[PBEsol] C₂Ge₂PbSi₃ (P3m1): average volume per atom = 16.1 Å³/atom
[PBEsol] AuIn₄Ni₇ (P-6m2), at 16 GPa: average volume per atom = 13.0 Å³/atom